{"compound": "Fm-3m SrSe(100) on R-3c Ga2O3(10-11)", "method": "r²SCAN+rVV10", "interface separation energy [J m⁻²]": 1.37, "smallest cross-interface atomic separation [Å]": 2.34, "interface dipole [eV]": -1.79}
{"compound": "Ba₀.₅Sr₀.₅Hf₀.₅Sn₀.₅O₃/Ba₀.₅Pb₀.₅Zr₀.₇₅Ge₀.₂₅O₃ heterojunction on a (001) Ba₀.₅Sr₀.₅Hf₀.₅Sn₀.₅O₃ substrate", "method": "a dielectric-dependent hybrid+SOC", "remark": "this method failed a lab check: barrier for electrons", "band offset CBM(second layer) − CBM(first layer) [eV]": -1.232}